* Al$_5$Co$_6$Ti (Cmmm, #65), neutral Al vacancy (site 3 of 3), 36-atom supercell, referenced to the pure elements: PBEsol formation energy 3.01 eV
* Al$_2$In$_2$N$_3$P (Pm, #6), neutral N vacancy (site 1 of 3), 32-atom supercell, referenced to the pure elements: r2SCAN+SOC (remark: doubtful: it includes the strain energy of another functional's geometry) formation energy 1.36 eV